Q: What does r2SCAN meta-GGA give for Hf<sub>2</sub>V<sub>3</sub>Si<sub>4</sub> (P2<sub>1</sub>/c)?
A: The absorption cross section per unit volume of a small sphere in water from 400 to 700 nm is 14 μm²/μm³ and the absorption cross section per unit volume of a small sphere in water from 700 to 1350 nm is 5.3 μm²/μm³.

Q: What does r2SCAN meta-GGA give for CuAuSb (F-43m)?
A: The absorption cross section per unit volume of a small sphere in water from 400 to 700 nm is 11 μm²/μm³ and the absorption cross section per unit volume of a small sphere in water from 700 to 1350 nm is 5.1 μm²/μm³.

Q: What does r2SCAN meta-GGA give for Cu8ZnGe2 (Immm)?
A: The absorption cross section per unit volume of a small sphere in water from 400 to 700 nm is 24 μm²/μm³ and the absorption cross section per unit volume of a small sphere in water from 700 to 1350 nm is 2.2 μm²/μm³.

Task: estimate the r2SCAN meta-GGA result for Ti<sub>2</sub>TaPd (P4/mmm).
Answer: absorption cross section per unit volume of a small sphere in water from 400 to 700 nm 16 μm²/μm³ and absorption cross section per unit volume of a small sphere in water from 700 to 1350 nm 4.0 μm²/μm³

Task: estimate the r2SCAN meta-GGA result for CoIrZnAl (F-43m).
Answer: absorption cross section per unit volume of a small sphere in water from 400 to 700 nm 19 μm²/μm³ and absorption cross section per unit volume of a small sphere in water from 700 to 1350 nm 4.4 μm²/μm³

Q: What does r2SCAN meta-GGA give for MgPd<sub>2</sub>CuGa<sub>2</sub> (P-3m1)?
A: The absorption cross section per unit volume of a small sphere in water from 400 to 700 nm is 27 μm²/μm³ and the absorption cross section per unit volume of a small sphere in water from 700 to 1350 nm is 2.6 μm²/μm³.

Task: estimate the r2SCAN meta-GGA result for La2Pd6As (R-3m).
Answer: absorption cross section per unit volume of a small sphere in water from 400 to 700 nm 15 μm²/μm³ and absorption cross section per unit volume of a small sphere in water from 700 to 1350 nm 7.3 μm²/μm³

Q: What does r2SCAN meta-GGA give for BaAu<sub>3</sub>Ga (P4/nmm)?
A: The absorption cross section per unit volume of a small sphere in water from 400 to 700 nm is 21 μm²/μm³ and the absorption cross section per unit volume of a small sphere in water from 700 to 1350 nm is 7.9 μm²/μm³.

Task: estimate the r2SCAN+rVV10 result for In<sub>4</sub>Se (I4/m).
Answer: absorption cross section per unit volume of a small sphere in water from 400 to 700 nm 9.8 μm²/μm³ and absorption cross section per unit volume of a small sphere in water from 700 to 1350 nm 3.4 μm²/μm³

Task: estimate the r2SCAN meta-GGA result for Sc2MgAu (P4/mmm).
Answer: absorption cross section per unit volume of a small sphere in water from 400 to 700 nm 25 μm²/μm³ and absorption cross section per unit volume of a small sphere in water from 700 to 1350 nm 7.3 μm²/μm³

Task: estimate the r2SCAN meta-GGA result for Hf<sub>2</sub>RuPt<sub>5</sub> (Pbam).
Answer: absorption cross section per unit volume of a small sphere in water from 400 to 700 nm 7.5 μm²/μm³ and absorption cross section per unit volume of a small sphere in water from 700 to 1350 nm 4.4 μm²/μm³

Task: estimate the r2SCAN meta-GGA result for CePtSn (Pnma).
Answer: absorption cross section per unit volume of a small sphere in water from 400 to 700 nm 16 μm²/μm³ and absorption cross section per unit volume of a small sphere in water from 700 to 1350 nm 5.7 μm²/μm³

Task: estimate the r2SCAN meta-GGA result for ScRhAl (Pnma).
Answer: absorption cross section per unit volume of a small sphere in water from 400 to 700 nm 16 μm²/μm³ and absorption cross section per unit volume of a small sphere in water from 700 to 1350 nm 4.9 μm²/μm³

Q: What does r2SCAN meta-GGA give for BaSrCa2Pt (P4/mmm)?
A: The absorption cross section per unit volume of a small sphere in water from 400 to 700 nm is 37 μm²/μm³ and the absorption cross section per unit volume of a small sphere in water from 700 to 1350 nm is 8.6 μm²/μm³.

Q: What does r2SCAN meta-GGA give for Zr<sub>3</sub>C<sub>2</sub>O (C2/m)?
A: The absorption cross section per unit volume of a small sphere in water from 400 to 700 nm is 29 μm²/μm³ and the absorption cross section per unit volume of a small sphere in water from 700 to 1350 nm is 6.1 μm²/μm³.

Q: What does r2SCAN meta-GGA give for TaNi<sub>2</sub>Pt (Cmcm)?
A: The absorption cross section per unit volume of a small sphere in water from 400 to 700 nm is 7.9 μm²/μm³ and the absorption cross section per unit volume of a small sphere in water from 700 to 1350 nm is 2.8 μm²/μm³.